Computed values

Crystal & Case & Method & Remark & Result \\
\hline
reaction Ru(dmpd)2* → Ru(CH$_{3}$C(CH)CHC(CH$_{2}$)CH$_{3}$)(dmpd)* + H* on Ru(10$\bar{1}$5) precovered with 5.9 CO per nm² & 1.69 nm² cell, dmpd: 2,4-dimethylpentadienyl & harmonic transition-state theory on r²SCAN+rVV10//rev-vdW-DF2 & the same calculation in rev-vdW-DF2 missed its lab check on clean surfaces' barriers; any barrier to entering the layer is left out; may be too fast, as any rise to the separated fragments isn't counted & log10 of the reactive sticking coefficient at 300 °C, neglecting site blocking by the layer 0.0 \\
clean (111) surface of iridium & C atom (in C2H6N; bonded to 3 H and N; one of 2 alike) of the adsorbed product of the step Ti(NMe2)4 → Ti(NMe2)3* + NMe2*, coverage 0.98 × 10¹⁴ cm⁻² & r²SCAN ΔSCF on r²SCAN+rVV10 geometries & not checked against measurements; the product may have lower forms & core-level C 1s binding-energy shift (relative to C bonded to 3 H and N in gaseous Ti(NMe2)4, a mean over 8 such atoms, after adding the adsorbate-free surface's work function) -0.21 eV; initial-state part of the C 1s shift (relative to C bonded to 3 H and N in gaseous Ti(NMe2)4, a mean over 8 such atoms, after adding the adsorbate-free surface's work function) 2.21 eV; final-state (screening) part of the C 1s shift (relative to C bonded to 3 H and N in gaseous Ti(NMe2)4, a mean over 8 such atoms, after adding the adsorbate-free surface's work function) -2.42 eV \\